Calculated properties

Q: What does r2SCAN+rVV10 give for triclinic C<sub>4</sub>N<sub>5</sub>Se<sub>3</sub> (space group P-1, no. 2) ((001) in-plane biaxial strain of +2%)?
A: The volume is 14.8 A^3/atom.

Q: What does PET-OMAD-S (machine-learned potential) give for tetragonal Cu<sub>3</sub>Bi (space group I4/mmm, no. 139)?
A: The total energy with respect to the P63/mmc structure is 100.6 meV atom⁻¹.

Q: What does DFT-r2SCAN give for monoclinic Ba<sub>2</sub>Cu<sub>2</sub>HfS<sub>5</sub> (space group C2/m, no. 12)?
A: The Debye temperature from elastic constants is 290.4 K.

Q: What does SevenNet-l3i5 (machine-learned potential) give for hexagonal MnRuGe (space group P6<sub>3</sub>/mmc, no. 194)?
A: The volume is 13.6 A^3/atom.